Calculations on hafnium titanate (HfTiO4) (space group P-421m) with r2SCAN yield a frequency of the lowest Γ-point optical mode (negative values denote imaginary frequencies) of 57.15 cm^-1.

With SevenNet-l3i5 (machine-learned potential), we obtain for NaBSiS4 (space group I-4) a frequency of the lowest Γ-point optical mode (negative values denote imaginary frequencies) of 91.15 cm^-1.

Calculations on TaNb2TiC4 (space group Pmmm) with PET-MAD-S 1.6 (machine-learned potential) yield a frequency of the lowest Γ-point optical mode (negative values denote imaginary frequencies) of 111.0 cm^-1.

Calculations on In2Pd (space group I4/mcm) with PBEsol yield a frequency of the lowest Γ-point optical mode (negative values denote imaginary frequencies) of 78.34 cm^-1.

With PET-OMAD-S (machine-learned potential), we obtain for Ga6CuLa (space group P4/mmm) a frequency of the lowest Γ-point optical mode (negative values denote imaginary frequencies) of 27.21 cm^-1.

Calculations on CrTa3 (space group P4/mmm) (+2% biaxial strain in the (100) plane) with PET-OMat-S (machine-learned potential) yield a frequency of the lowest Γ-point optical mode (negative values denote imaginary frequencies) of 88.21 cm^-1.

With rVV10, we obtain for In2SeS (space group P3m1) a frequency of the lowest Γ-point optical mode (negative values denote imaginary frequencies) of 20.65 cm^-1.

Calculations on IrTi3Ta2 (space group R-3m) with HISS yield a frequency of the lowest Γ-point optical mode (negative values denote imaginary frequencies) of 101.0 cm^-1.

Calculations on AuCd5Pd2 (space group Cmmm) with HSE06 yield a frequency of the lowest Γ-point optical mode (negative values denote imaginary frequencies) of 23.15 cm^-1.

Calculations on Cu2MgSnSSe3 (space group Cm) with r2SCAN yield a frequency of the lowest Γ-point optical mode (negative values denote imaginary frequencies) of 60.49 cm^-1.

Calculations on Al2LuYO6 (space group R-3) (on the lattice of YScAl2O6) with r2SCAN yield a frequency of the lowest Γ-point optical mode (negative values denote imaginary frequencies) of 100.7 cm^-1, a one-third of the trace of the high-frequency dielectric tensor of 3.381, a zero-frequency electronic refractive index (directional average) of 1.839 and a signed birefringence (nε − nω) of -0.021.

With PBEsol, we obtain for ZnHgSSe (space group P3m1) (+2% biaxial strain in the (0001) plane) a frequency of the lowest Γ-point optical mode (negative values denote imaginary frequencies) of 33.54 cm^-1, an isotropic average of the lattice thermal conductivity tensor at 300 K of 1.354 W/mK, a lattice thermal conductivity perpendicular to the c axis at 300 K of 1.484 W/mK, a lattice thermal conductivity κL along c at 300 K of 1.094 W/mK and a mean phonon thermal conductivity κph at 300 K, excluding phonon-isotope scattering of 1.363 W/mK.